When BiRhO3 (I4/m) is calculated with r2SCAN, the formation energy is -1.01 eV per atom.
When CuZnGeO4 (C2221) is calculated with HSE06, the calculated E_g^dir is 3.22 eV, the density is 6.09 g/cc and the energy above the convex hull of competing phases is 20 meV/atom.